## HfSSe (space group P2/m), -0.5% uniaxial strain along [001]
PET-OMat-S+D3(BJ) (machine-learned potential) results
lowest optical phonon at the zone centre (negative if imaginary): 59.55 cm⁻¹

## GaAlSb2 (space group R3m), +2.4% biaxial strain in the (0001) plane, other dimensions held
DFT-PBEsol results
lowest optical phonon at the zone centre (negative if imaginary): 45.19 cm⁻¹

## monoclinic N2 O1 Si1 Zr1 (space group No. 9)
DFT-PBE results
lowest optical phonon at the zone centre (negative if imaginary): 122.9 cm⁻¹
mean electronic relative permittivity: 4.364
long-wavelength refractive index (mean over directions): 2.089

## rhombohedral Te2 W1 (space group No. 160)
DFT (LDA) results
lowest optical phonon at the zone centre (negative if imaginary): 124.0 cm⁻¹

## OsMnCoSi (space group F-43m)
DFT-PBEsol results
lowest optical phonon at the zone centre (negative if imaginary): 198.9 cm⁻¹

## trigonal Bi2 Ca1 Mg2 (space group No. 164), under biaxial strain of +1% in the (0001) plane
PET-OMAD-S (machine-learned potential) results
lowest optical phonon at the zone centre (negative if imaginary): 56.58 cm⁻¹

## tetragonal C5 Si4 Sn1 (space group No. 119)
PET-OMat-S (machine-learned potential) results
lowest optical phonon at the zone centre (negative if imaginary): 137.7 cm⁻¹

## orthorhombic Ge3 Si2 Sn3 (space group No. 25)
PET-OMAD-S (machine-learned potential) results
lowest optical phonon at the zone centre (negative if imaginary): 39.39 cm⁻¹

## hexagonal Ag1 Bi1 O2 (space group No. 194)
DFT-PBE results
lowest optical phonon at the zone centre (negative if imaginary): 17.95 cm⁻¹
mean electronic relative permittivity: 6.441
long-wavelength refractive index (mean over directions): 2.538

## monoclinic S3 Zr1 (space group No. 11), under biaxial strain of -2% in the (001) plane
rVV10 results
lowest optical phonon at the zone centre (negative if imaginary): 74.76 cm⁻¹

## MgZn3S2Te2 (space group P3m1)
DFT-PBE results
lowest optical phonon at the zone centre (negative if imaginary): 33.49 cm⁻¹

## orthorhombic Be1 Pb1 S1 Se1 (space group No. 25)
SevenNet-l3i5 (machine-learned potential) results
lowest optical phonon at the zone centre (negative if imaginary): 58.13 cm⁻¹